First-principles data

Sr6Zn3In2Sn2Se16 (I213) / r2SCAN+rVV10 / mean surface energy of the equilibrium shape 0.59 J/m² / flatness of the equilibrium shape 1 / elongation of the equilibrium shape 1 / sphericity of the equilibrium shape 0.95 / formation energy of a 5 nm particle -1.213 eV per atom
Li4RhH5 (I4/m), face: (0 0 1) / DFT-r2SCAN / mean surface energy of the equilibrium shape 0.49 J/m² / share of the equilibrium shape on its main form of face 61 % / flatness of the equilibrium shape 1.35 / elongation of the equilibrium shape 1 / sphericity of the equilibrium shape 0.91 / formation energy of a 5 nm particle -0.420 eV per atom
BaGdNi4Si4 (P4/mmm) / DFT-r2SCAN / mean surface energy of the equilibrium shape 1.22 J/m² / share of the equilibrium shape on its main form of face 27 % / flatness of the equilibrium shape 1.47 / elongation of the equilibrium shape 1 / sphericity of the equilibrium shape 0.93 / formation energy of a 5 nm particle -0.490 eV per atom
Na2WO4 (Fd-3m) / DFT-r2SCAN / mean surface energy of the equilibrium shape 0.58 J/m² / flatness of the equilibrium shape 1 / elongation of the equilibrium shape 1 / sphericity of the equilibrium shape 0.92 / formation energy of a 5 nm particle -2.276 eV per atom
CsCu3Co4Ge2O12 (C2/m) / r2SCAN+U / mean surface energy of the equilibrium shape 0.67 J/m² / share of the equilibrium shape on its main form of face 60 % / flatness of the equilibrium shape 2.87 / elongation of the equilibrium shape 1.07 / formation energy of a 5 nm particle -1.310 eV per atom
La4FeIr5 (Pbam) / DFT-r2SCAN / mean surface energy of the equilibrium shape 1.30 J/m² / share of the equilibrium shape on its main form of face 17 % / flatness of the equilibrium shape 1.1 / elongation of the equilibrium shape 1.05 / sphericity of the equilibrium shape 0.96 / formation energy of a 5 nm particle -0.456 eV per atom
RbWO3 (Pm-3m) / DFT-r2SCAN (remark: with most of the surface rearranged) / mean surface energy of the equilibrium shape 0.86 J/m² / flatness of the equilibrium shape 1 / elongation of the equilibrium shape 1 / sphericity of the equilibrium shape 0.96 / formation energy of a 5 nm particle -2.137 eV per atom
Cs3Ga13As10 (R-3) / r2SCAN+rVV10 / mean surface energy of the equilibrium shape 0.69 J/m² / share of the equilibrium shape on its main form of face 29 % / flatness of the equilibrium shape 1.01 / formation energy of a 5 nm particle -0.280 eV per atom
Zr4SeS (P4mm) / DFT-r2SCAN / mean surface energy of the equilibrium shape 0.60 J/m² / share of the equilibrium shape on its main form of face 69 % / flatness of the equilibrium shape 4.25 / elongation of the equilibrium shape 1 / sphericity of the equilibrium shape 0.64 / formation energy of a 5 nm particle -0.922 eV per atom
Hf2TaN3 (P-3m1) / DFT-r2SCAN / mean surface energy of the equilibrium shape 1.51 J/m² / share of the equilibrium shape on its main form of face 81 % / flatness of the equilibrium shape 1.02 / elongation of the equilibrium shape 1 / sphericity of the equilibrium shape 0.84 / formation energy of a 5 nm particle -1.433 eV per atom
NaSn2Sb2 (R-3m) / r2SCAN+rVV10 (remark: with most of the surface rearranged) / mean surface energy of the equilibrium shape 0.48 J/m² / share of the equilibrium shape on its main form of face 52 % / flatness of the equilibrium shape 1 / elongation of the equilibrium shape 1.12 / sphericity of the equilibrium shape 0.94 / formation energy of a 5 nm particle -0.088 eV per atom
Mn6Sn2C3 (P42/m) / DFT-r2SCAN / mean surface energy of the equilibrium shape 1.11 J/m² / share of the equilibrium shape on its main form of face 48 % / flatness of the equilibrium shape 1 / elongation of the equilibrium shape 1.31 / sphericity of the equilibrium shape 0.91 / formation energy of a 5 nm particle 0.121 eV per atom
KSr2CuO3 (Pmma) / DFT-r2SCAN / mean surface energy of the equilibrium shape 0.51 J/m² / share of the equilibrium shape on its main form of face 72 % / flatness of the equilibrium shape 1.01 / elongation of the equilibrium shape 1.3 / sphericity of the equilibrium shape 0.80 / formation energy of a 5 nm particle -2.056 eV per atom
FePd2 (I4/mmm) / DFT-r2SCAN / mean surface energy of the equilibrium shape 1.66 J/m² / flatness of the equilibrium shape 1.2 / elongation of the equilibrium shape 1 / sphericity of the equilibrium shape 0.94 / formation energy of a 5 nm particle 0.025 eV per atom
CsHf6Zr3N12 (P31m) / DFT-r2SCAN / mean surface energy of the equilibrium shape 0.57 J/m² / share of the equilibrium shape on its main form of face 73 % / flatness of the equilibrium shape 5.95 / elongation of the equilibrium shape 1 / formation energy of a 5 nm particle -1.595 eV per atom
β-MnSe / r2SCAN+rVV10 / mean surface energy of the equilibrium shape 0.64 J/m² / flatness of the equilibrium shape 1 / elongation of the equilibrium shape 1 / sphericity of the equilibrium shape 0.90 / formation energy of a 5 nm particle -0.776 eV per atom